First-principles data

According to DD-r²SCAN, N on O's site in monoclinic HfO2 [P21/c] (on the O site with 3 Hf neighbours at a mean 2.08 Å, net spin 0 μB at charge +3 and 1 μB at charge +2, in a metastable form at charge +3) (remark: one charge is never the lowest (negative U); a lower electronic state was found; such values missed their lab check) has a vertical PL energy, conduction band electron captured by the defect at q = +3 of 4.37 eV. According to DD-r²SCAN, an Ir dopant on a Si site in β-silicon nitride [No. 176] (M_tot = 1 μ_B at q = -2, M_tot = 0 μ_B at q = -3, metastable state at q = -2) (remark: the spin is unsure; a lower electronic state was found; such values missed their lab check) has a vertical PL energy, conduction band electron captured by the defect at q = -2 of 0.99 eV, a vertical absorption energy for exciting an electron from the defect at charge -3 to the conduction band of 3.56 eV, a vertical emission energy for recombination of a valence band hole with the defect in charge state -3 of 3.39 eV and a vertical valence-band-to-defect transition energy, initial charge -2 of 5.97 eV.